Within r²SCAN+rVV10 with HSE06 band edges, I-4 InPS4(100) on P3221 SiO2(10-10) is found to have a VBO (InPS4 − SiO2) of 2.34 eV and a CBO (InPS4 − SiO2) of -2.06 eV. Within r²SCAN+rVV10, the hexagonal LiPd(10-10)/tetragonal ZnCN2(110) interface (remark: this method failed a lab check: work of separation) is found to have a W_sep of 1.03 J/m^2.